Computed values

At the DFT (r2SCAN) level, a Ga atom (bonded to 5 O; 2.57 Å from the defect) at interstitial H (charge -1; as a hydroxyl; nearest metals Ga at 2.5 Å, Ga at 2.6 Å, Ga at 2.6 Å, Ga at 2.6 Å and In at 2.6 Å) in amorphous In-Ga-Zn oxide (In:Ga:Zn = 1:2:1) (remark: such values missed their lab check; a learned potential made the glass; metals trap two of the electrons, and in HSE06 such forms are almost never as stable as charge +1) shows a ⁷¹Ga C_Q of -22.6 MHz and a ηQ of 0.58.
At the LAK on r2SCAN geometries level, a Ga atom (bonded to 5 O; 3.52 Å from the defect) at interstitial H (charge +1; as a hydroxyl; nearest metals In at 2.4 Å, Ga at 2.5 Å, In at 2.6 Å, Ga at 3.0 Å and Ga at 3.4 Å) in amorphous In-Ga oxide (In:Ga = 1:5) (remark: such values missed their lab check; a learned potential made the glass) shows a ⁷¹Ga C_Q of -12.5 MHz.
At the DFT (r2SCAN) level, a Ga atom (bonded to 4 O; 3.64 Å from the defect) at interstitial H (charge -1; as a hydroxyl; nearest metals Ga at 2.6 Å, Ga at 2.6 Å, Ga at 2.8 Å, Ga at 2.9 Å and Ga at 3.1 Å) in amorphous form of Ga2O3 (remark: such values missed their lab check; a learned potential made the glass; metals trap two of the electrons, and in HSE06 such forms are almost never as stable as charge +1; includes a lasting rearrangement of the glass) shows a ⁷¹Ga C_Q of -20.5 MHz and a ηQ of 0.46.
According to DFT (r2SCAN), a Ga atom (bonded to 5 O; 3.83 Å from the defect) at an O vacancy (charge +2; the missing O was bonded to 1 Ga and 2 Zn; nearest metals Zn at 2.6 Å, Zn at 2.8 Å, Zn at 2.9 Å, Ga at 2.9 Å and Ga at 3.5 Å) in amorphous form of InGaZnO4 (remark: such values missed their lab check; a learned potential made the glass) has a ⁷¹Ga C_Q of 19.2 MHz and a ηQ of 0.64.
According to LAK on r2SCAN geometries, a Ga atom (bonded to 4 O; 2.85 Å from the defect) at interstitial H (charge +1; as a hydroxyl; nearest metals Ga at 2.3 Å, Zn at 2.6 Å, Ga at 2.9 Å, In at 3.1 Å and Ga at 3.2 Å) in amorphous multicomponent oxide with In, Ga and Zn cations in a mole ratio of 2:2:1 (remark: such values missed their lab check; a learned potential made the glass; includes a lasting rearrangement of the glass) has a ⁷¹Ga C_Q of -18.8 MHz.
According to HSE06 on r2SCAN geometries, a Ga atom (bonded to 4 O; 2.61 Å from the defect) at interstitial H (charge +1; as a hydroxyl; nearest metals In at 2.6 Å, Ga at 2.6 Å, In at 2.7 Å, Ga at 2.8 Å and In at 2.8 Å) in amorphous multicomponent oxide with In, Ga and Zn cations in a mole ratio of 2:1:1 (remark: such values missed their lab check; a learned potential made the glass; the sign means little, as η is near 1) has a ⁷¹Ga C_Q of -20.0 MHz.
According to LAK on r2SCAN geometries, a Ga atom (bonded to 4 O; 3.56 Å from the defect) at an O vacancy (charge +2; the missing O was bonded to 1 In, 1 Ga and 1 Zn; nearest metals Ga at 1.9 Å, In at 2.1 Å, Zn at 2.3 Å, Zn at 3.2 Å and Zn at 3.3 Å) in amorphous multicomponent oxide with In, Ga and Zn cations in a mole ratio of 1:1:4 (remark: such values missed their lab check; a learned potential made the glass; includes a lasting rearrangement of the glass; the sign means little, as η is near 1) has a ⁷¹Ga C_Q of 16.8 MHz.
According to HSE06 on r2SCAN geometries, a Ga atom (with a share of the trapped electrons; neighbours O at 1.88, 1.93 and 1.94 Å; nearest metal Zn at 2.46 Å; 3.49 Å from the defect) at interstitial H (charge -1; as a hydroxyl; nearest metals In at 2.3 Å, In at 2.5 Å, Zn at 2.5 Å, In at 2.6 Å and In at 2.8 Å) in amorphous multicomponent oxide with In, Ga and Zn cations in a mole ratio of 4:2:3 (remark: such values missed their lab check; a learned potential made the glass; metals trap two of the electrons, and in HSE06 such forms are almost never as stable as charge +1) has a ⁷¹Ga C_Q of -29.6 MHz and a ηQ of 0.23.
According to HSE06 on r2SCAN geometries, a Ga atom (bonded to 4 O; 3.60 Å from the defect) at an O vacancy holding one H (charge -1; as H on metal; the missing O was bonded to 2 Ga and 2 Zn; nearest metals Ga at 1.1 Å, Ga at 1.7 Å, Zn at 2.5 Å, Ga at 3.2 Å and Zn at 3.4 Å) in a-GaZnO (Ga:Zn = 2:1) (remark: such values missed their lab check; a learned potential made the glass; metals trap two of the electrons, and in HSE06 such forms are almost never as stable as charge +1; includes a lasting rearrangement of the glass) has a ⁷¹Ga C_Q of 21.8 MHz.
At the r2SCAN with semicore states level, a Ga atom (bonded to 4 O at 1.84 to 1.92 Å) in amorphous In-Ga-Zn oxide (In:Ga:Zn = 2:3:1) (defect-free, quenched sample 1) (remark: such values missed their lab check; a learned potential made the glass) shows a ⁷¹Ga C_Q of -13.6 MHz.
At the LAK on r2SCAN geometries level, a Ga atom (neighbours O at 1.84, 1.89, 1.95 and 1.97 Å; H at 1.64 Å; nearest metal Ga at 2.94 Å; 1.64 Å from the defect) at interstitial H (charge -1; as H on metal; nearest metals Ga at 1.6 Å, In at 1.8 Å, Ga at 3.3 Å, In at 3.3 Å and In at 3.5 Å) in amorphous In-Ga oxide (In:Ga = 1:1) (remark: such values missed their lab check; a learned potential made the glass; usually not the lowest form at this charge; includes a lasting rearrangement of the glass) shows a ⁷¹Ga C_Q of 24.0 MHz and a ηQ of 0.36.
At the DFT (r2SCAN) level, a Ga atom (neighbours O at 1.81, 1.82 and 1.84 Å; H at 1.65 Å; nearest metal In at 3.10 Å; 1.65 Å from the defect) at an O vacancy holding one H (charge +1; as H on metal; the missing O was bonded to 1 In, 1 Ga and 1 Zn; nearest metals Ga at 1.8 Å, In at 2.0 Å, Zn at 2.8 Å, In at 3.4 Å and Zn at 3.7 Å) in amorphous In-Ga-Zn oxide (In:Ga:Zn = 5:1:6) (remark: such values missed their lab check; a learned potential made the glass) shows a ⁷¹Ga C_Q of 13.9 MHz and a ηQ of 0.78.
At the r2SCAN with semicore states level, a Ga atom (bonded to 4 O at 1.82 to 1.87 Å) (the higher in coupling of 2 such) in amorphous multicomponent oxide with In, Ga and Zn cations in a mole ratio of 1:1:2 (quenched structure 6, no defects) (remark: such values missed their lab check; a learned potential made the glass; the sign means little, as η is near 1) shows a ⁷¹Ga C_Q of 15.6 MHz.
At the LAK on r2SCAN geometries level, a Ga atom (neighbours O at 1.88, 1.93, 1.93 and 2.14 Å; H at 1.55 Å; nearest metal Ga at 2.88 Å; 1.55 Å from the defect) at an O vacancy holding one H (charge -1; as H on metal; the missing O was bonded to 3 Ga; nearest metals Ga at 1.6 Å, Ga at 1.8 Å, Ga at 2.1 Å, Ga at 3.4 Å and Ga at 3.4 Å) in a-GaZnO (Ga:Zn = 5:1) (remark: such values missed their lab check; a learned potential made the glass; metals trap two of the electrons, and in HSE06 such forms are almost never as stable as charge +1) shows a ⁷¹Ga C_Q of -13.6 MHz and a ηQ of 0.71.
At the HSE06 on r2SCAN geometries level, a Ga atom (bonded to 5 O; 3.72 Å from the defect) at interstitial H (charge -1; as H on metal; nearest metals Ga at 1.6 Å, Ga at 2.3 Å, Zn at 2.6 Å, Zn at 3.1 Å and Zn at 3.3 Å) in amorphous multicomponent oxide with In, Ga and Zn cations in a mole ratio of 1:3:6 (remark: such values missed their lab check; a learned potential made the glass; usually not the lowest form at this charge) shows a ⁷¹Ga C_Q of 15.4 MHz.
According to HSE06 on r2SCAN geometries, a Ga atom (bonded to 4 O at 1.83 to 1.96 Å) (the lower in coupling of 2 such) in a-InGaO (In:Ga = 1:2) (quenched structure 2, no defects) (remark: such values missed their lab check; a learned potential made the glass) has a ⁷¹Ga C_Q of 21.1 MHz.